Calculated properties

porous organosilicate glass (SiCOH) with a CH3:Si ratio of 2:3 (Si27C18O45H54 model), reaction Si-CH3 + HCl → Si-Cl + CH4 of one molecule with one Si-CH3 bond, one representative site, d(Si–C) = 1.83 Å, attacked Si bound to 3 O + 1 C, leaving C to 3 H + 1 Si, ∠Si–C–X = 110°, 110°, 112° by r2SCAN+rVV10 (remark: the glass is a bond-switching model) => ZPE correction to the energy of the unreacted molecule next to the bond (relative to the free gas and bare glass) 0.06 eV, ZPE(TS) − ZPE(free gas) − ZPE(empty glass) 0.03 eV, vibrational zero-point term in the reaction energy (starting from the free molecule and the gas-free glass, ending with the by-product as free gas) 0.08 eV